Computed values

formula  symmetry  system  functional  remark  total spin population on the C atoms [electrons]  total spin population on the N atoms [electrons]  total spin population on the P atoms [electrons]  total spin population on the Si atoms [electrons]
4H-SiC  P63mc  N on C's site next to P on C's site, 4H polytype, charge +1, spin 1/2, on the hexagonal site of C and the hexagonal site of C, about C1 symmetry  PBEsol on HSE06 geometries  sensitive to the k-mesh  0.27  0.05  0.02  0.67